Q: What does r2SCAN+rVV10 give for CuSn2Sb3 (space group Cc, monoclinic) (remark: only rough, in a semimetal)?
A: The ω_p,mid/ω_p,max (principal values) is 0.79.